DFT results

Ti3W3Al2C4 [P3m1], Mo substituting for Ti (site 3 of 3), 16.7% Mo; PBEsol; N(E) within ~0.4 eV of E<sub>F</sub>: 0.481 states/eV per atom
Sc<sub>5</sub>RuNi<sub>2</sub> [#140], B<sub>i</sub>[0], 32-atom cell; r2SCAN; N(E) within ~0.4 eV of E<sub>F</sub>: 0.807 states/eV per atom
D03 Fe<sub>3</sub>Ga [#225], Hg<sub>Ga</sub>, 1 in 8; LDA; N(E) within ~0.4 eV of E<sub>F</sub>: 1.101 states/eV per atom; spin polarization P close to the Fermi level: -31.14 %; total magnetization of the cell: 48.74 Bohr magnetons; max. atomic spin moment m<sub>s</sub>: 2.413 Bohr magnetons
Hf2Mo3Cr [R-3m]; TASK; N(E) within ~0.4 eV of E<sub>F</sub>: 0.534 states/eV per atom
FeRhNi2 [P4/mmm]; r2SCAN-L; N(E) within ~0.4 eV of E<sub>F</sub>: 0.778 states/eV per atom; spin polarization P close to the Fermi level: -22.15 %; max. atomic spin moment m<sub>s</sub>: 2.966 Bohr magnetons
Sc4PdNi2Cu [R-3m]; r2SCAN; N(E) within ~0.4 eV of E<sub>F</sub>: 0.646 states/eV per atom
ZrTiMoPd [#216], Va<sub>Mo</sub>[0], 32-atom cell; HSE06; N(E) within ~0.4 eV of E<sub>F</sub>: 0.509 states/eV per atom
MgCu<sub>2</sub>Zn<sub>10</sub> [#2], Va<sub>Cu</sub>[0], 26-atom cell; LDA; N(E) within ~0.4 eV of E<sub>F</sub>: 0.298 states/eV per atom
Ca<sub>6</sub>PdSb<sub>2</sub> [#189], P<sub>Sb</sub>, 1 in 6; r2SCAN; N(E) within ~0.4 eV of E<sub>F</sub>: 0.539 states/eV per atom
YPdAuAg [#119], Y<sub>Ag</sub>[0], 32-atom cell; optB88-vdW; N(E) within ~0.4 eV of E<sub>F</sub>: 0.489 states/eV per atom
CaRh<sub>4</sub>P<sub>3</sub> [#123], P<sub>Ca</sub>[0], 32-atom cell; rev-vdW-DF2; N(E) within ~0.4 eV of E<sub>F</sub>: 0.399 states/eV per atom
Nb<sub>5</sub>MoC<sub>3</sub>N<sub>3</sub> [#156], C<sub>N</sub>[0] (site 1 of 3), 48-atom cell; r2SCAN; N(E) within ~0.4 eV of E<sub>F</sub>: 0.376 states/eV per atom